Calculated properties

At the PBE+U level, cubic CaMn₃Ir₄O₁₂ [Im-3] shows a net moment of 0.6 μB/atom.
At the SevenNet-0 (machine-learned potential) level, monoclinic LiNiP₂O₇ [C2] (under biaxial strain of -0.8% in the (100) plane) shows an energy relative to the unstrained cell of 0.549 meV/atom and a mean in-plane stress, positive in tension of -0.962 GPa.
At the LDA level, orthorhombic TaWSi₂ [Pmmm] (P = 3 GPa) shows a volume of 14 Å³/atom.
According to vdW-DF-C09, tetragonal Cs₂SiCl₂F₄ [I4/mmm] has a hole mass (harmonic mean over directions) of 1.750 m_e.